First-principles data

Task: estimate the SevenNet-0 (machine-learned potential) result for PdZr₃ [Pm3̄n] (remark: without LO-TO splitting).
Answer: highest optical phonon frequency at Γ 161 cm^-1

Q: What does r²SCAN+D3(BJ) give for C20H10N4S2 [P-1] (at 2 GPa) (remark: without LO-TO splitting)?
A: The highest optical phonon frequency at Γ is 3247 cm^-1.

Q: What does DFT (PBEsol) give for ordered Mg₀.₅Zn₀.₅Se [P6̄m2] ([0001] axis strained by +3%, remaining dimensions unchanged) (remark: without LO-TO splitting)?
A: The highest optical phonon frequency at Γ is 322 cm^-1.

Q: What does PET-MAD-S 1.6 (machine-learned potential) give for ordered Hf₀.₂₅Ti₀.₇₅C [Pmmm] (remark: without LO-TO splitting)?
A: The highest optical phonon frequency at Γ is 679 cm^-1.

Task: estimate the DFT (PBEsol) result for ordered Cd₀.₂₅Hg₀.₅Zn₀.₂₅S [P3m1] (remark: without LO-TO splitting).
Answer: highest optical phonon frequency at Γ 318 cm^-1

Q: What does PET-MAD-S 1.6 (machine-learned potential) give for Au₂CdGeSe₃Te [Cm] (remark: without LO-TO splitting)?
A: The highest optical phonon frequency at Γ is 262 cm^-1.

Q: What does MACE-MPA-0 (machine-learned potential) give for Nb2MnIn [P4/mmm] (remark: without LO-TO splitting)?
A: The highest optical phonon frequency at Γ is 197 cm^-1.

Q: What does SevenNet-0 (machine-learned potential) give for AsPSr₂Zn [Cmc2₁] (remark: without LO-TO splitting)?
A: The highest optical phonon frequency at Γ is 221 cm^-1.

Q: What does SevenNet-l3i5 (machine-learned potential) give for Au₂F₄Li [Fd3̄m] (remark: without LO-TO splitting)?
A: The highest optical phonon frequency at Γ is 422 cm^-1.

Q: What does HSE06+D3 give for C₂H₄P₄ [Cc] (pressurized to 3 GPa) (remark: without LO-TO splitting)?
A: The highest optical phonon frequency at Γ is 3135 cm^-1.

Task: estimate the PET-MAD-S 1.6+D3(BJ) (machine-learned potential) result for AuBr₃Fr₄ [Cmmm] (remark: doubtful: it relaxed to a cell whose proportions differ from the given one's by over 8%; without LO-TO splitting).
Answer: highest optical phonon frequency at Γ 73 cm^-1

Task: estimate the PET-OMAD-S (machine-learned potential) result for Ir7Pb [Fm-3m] (remark: without LO-TO splitting).
Answer: highest optical phonon frequency at Γ 213 cm^-1